Computed values

wurtzite GaN (P63mc), Fe on Ga's site next to Sn on Ga's site, charge +1, spin 5/2, about Cs symmetry, nucleus: N with 2 Ga at 1.96 Å, 1 Fe at 1.99 Å and 1 Sn at 2.04 Å, 1.99 Å from the atom with the most spin by DD-PBE0 on HSE06 geometries => isotropic ¹⁴N hfcc 5.25 MHz, dipolar hyperfine coupling T of ¹⁴N (A∥ = A_iso + 2T) 0.99 MHz, quadrupolar coupling constant C_Q for nitrogen-14 1.19 MHz, site spin magnetisation (Voronoi-cell integration) 0.151 electrons
wurtzite AlN, Li_Al–O_N complex, charge +1, spin 1, about Cs symmetry, nucleus: N with 3 Al at 1.89 to 1.92 Å and 1 Li at 2.17 Å, with the most spin, mean of 2 alike by r2SCAN on HSE06 geometries (remark: in a test radical the isotropic part was over 25% off the all-electron value) => isotropic ¹⁴N hfcc 19.5 MHz, dipolar hyperfine coupling T of ¹⁴N (A∥ = A_iso + 2T) 16.1 MHz
monoclinic HfO2 (P2_1/c), Ta_Hf–N_i complex, charge -3, spin 1/2, about C1 symmetry, nucleus: N with 1 Ta at 2.10 Å, 3 Hf at 2.12 to 2.23 Å and 1 O at 2.38 Å, part of the defect, 2.1 Å from the atom with the most spin by DFT-HSE06 => isotropic ¹⁴N hfcc -2.86 MHz, dipolar hyperfine coupling T of ¹⁴N (A∥ = A_iso + 2T) 1.54 MHz, site spin magnetisation (Voronoi-cell integration) 0.033 electrons, s-orbital spin population in the atom's PAW sphere -0.001 electrons, atomic p spin population ρ_p (PAW sphere) -0.002 electrons